[TASK] O vacancy with added S near the amorphous SiO₂/amorphous InGaZnO₄ interface, 0.3 Å into the amorphous SiO2 from interface 1 (remark: one site in one model; one charge is only metastable; the passivant doesn't stay bonded at the defect; includes a wider rearrangement of the stack; an unsure charge correction; its depth differs with its charge; the same calculation in HSE06 missed its lab check): (+6/+5) charge transition level above the a-InGaZnO₄ VBM = -1.42 eV, (+5/+4) charge transition level above the a-InGaZnO₄ VBM = -0.42 eV
[TASK] molybdenum on the aluminum site near the interface of a-Al₂O₃ on a-InGaZnO₄, 0.6 Å into the amorphous Al2O3 from interface 2, at a site bonded to 4 O (remark: one site in one model; includes a wider rearrangement of the stack; not converged with the cell's size; an unsure charge correction; the same calculation in HSE06 missed its lab check): (+3/+2) charge transition level above the a-InGaZnO₄ VBM = 2.09 eV
[HSE06 hybrid DFT] C replacing O, plus added H, near the interface of an amorphous HfO₂ layer on amorphous InGaZnO₄, 6.7 Å into the amorphous InGaZnO4 from interface 1 (remark: one site in one model; the glass itself may hold the carrier; the passivant doesn't stay bonded at the defect; a nearby site is lower; a lower state of another sort isn't counted; includes a wider rearrangement of the stack; an unsure charge correction; this method missed its lab check): (+7/-1) charge transition level above the a-InGaZnO₄ VBM = 2.61 eV